- TlAlSb₂ in I4̄2d, no. 122: LDA (remark: without LO-TO splitting) highest zone-center phonon frequency 312 cm⁻¹
- KTlCd2F4Cl2 in I4mm, at 1 GPa: LDA volume 19.0 Å³ per atom